Calculated properties

## amorphous In-Ga oxide (In:Ga = 1:1), hydroxyl's O at interstitial H (charge +1)
HSE06 ΔSCF on r²SCAN geometries results
remark: a learned potential made the glass; without the cell's charged background, about 0.2 eV higher per unit of positive charge; some sites include a lasting rearrangement of the glass
core-level O 1s binding-energy shift (relative to its element's mean in the defect-free film, mean over 16 sites): 1.32 eV
core-level O 1s binding-energy shift (relative to its element's mean in the defect-free film, lowest of 16 sites): 0.50 eV
core-level O 1s binding-energy shift (relative to its element's mean in the defect-free film, highest of 16 sites): 2.13 eV
core-level O 1s binding-energy shift (relative to its element's mean in the defect-free film, mean over the 3 sites where it's bonded to 2 In): 1.05 eV
core-level O 1s binding-energy shift (relative to its element's mean in the defect-free film, mean over the 5 sites where it's bonded to 2 In and 1 Ga): 1.58 eV
core-level O 1s binding-energy shift (relative to its element's mean in the defect-free film, mean over the 3 sites where it's bonded to 3 In): 1.42 eV

## Ru/a-HfO2/Ru junction with (0001)-oriented electrodes, O atom (bonded to 2 Hf at 2.04 to 2.25 Å and 2 Ru at 2.17 to 2.21 Å; 1.7 Å into the amorphous HfO2 from the electrode's outer plane) in a stack
r²SCAN ΔSCF results
remark: atoms' shifts narrowly missed their lab check; one small model of the interface; the stack has a lower, rebuilt form; the shift's zero is unsure by a few tenths of an eV
core-level O 1s binding-energy shift (relative to the mean line 3 to 5.5 Å from the metal in the amorphous HfO2): -0.11 eV

## hafnon (hafnium(IV) silicate), hafnium vacancy (VHf), charge 0, atom: O with 1 O at 1.49 Å and 1 Si at 1.70 Å, 1.9 Å from the defect
HSE06 ΔSCF on r²SCAN geometries results
remark: such values missed their lab check
core-level O 1s binding-energy shift (relative to the perfect crystal): 2.07 eV

## amorphous InGaZnO4 cooled from the melt at 270 K/ps, O atom (of a hydroxyl; neighbours In at 2.14 Å (which has 6 O), In at 2.45 Å (6 O); H at 0.970 Å; 0.97 Å from the defect) at interstitial H (charge -1; as a hydroxyl; nearest metals Zn at 2.5 Å, In at 2.7 Å, Ga at 2.9 Å, In at 3.0 Å and In at 3.0 Å)
r²SCAN ΔSCF results
remark: a learned potential made the glass; it may ionize in a larger cell; metals trap two of the electrons, and in HSE06 such forms are almost never as stable as charge +1; without the cell's charged background, about 0.2 eV higher per unit of positive charge
core-level O 1s binding-energy shift (relative to its element's mean in the defect-free film): 0.49 eV